First-principles data

Fe1 Mn3 Sc2 (R-3m) | SevenNet-0 (machine-learned potential) | heat of formation: -0.22 eV atom⁻¹
Al1 Ce3 N1 (Pm-3m) | GGA-PBEsol | heat of formation: -0.73 eV atom⁻¹
Ti4 Zn1 (I4/mmm) | AM05 | heat of formation: -0.10 eV atom⁻¹
Hg1 Mg2 S8 Zn5 (P3m1) | GGA-PBEsol | heat of formation: -0.88 eV atom⁻¹
In6N2P3As (P3m1) | r²SCAN | heat of formation: -0.11 eV atom⁻¹
N1 Sc2 (P-3m1) | HSE | heat of formation: -1.33 eV atom⁻¹
Cs2NaAsBr5Cl (I4mm) | HSE | heat of formation: -1.40 eV atom⁻¹
Ag1 F4 H2 K1 (I422) | mBEEF | heat of formation: -1.91 eV atom⁻¹
Ni2 Ru3 (Cmmm) | PET-OMat-S (machine-learned potential) | heat of formation: 0.15 eV atom⁻¹
Ru1 V2 (P-3m1) | r2SCAN-L | heat of formation: -0.33 eV atom⁻¹
Na2 Rb2 Se1 Te1 (P4mm) | r2SCAN+D3(BJ) | heat of formation: -1.28 eV atom⁻¹
Cl3 Cs1 (R-3m) | MACE-MPA-0+D3(BJ) (machine-learned potential) | heat of formation: -1.25 eV atom⁻¹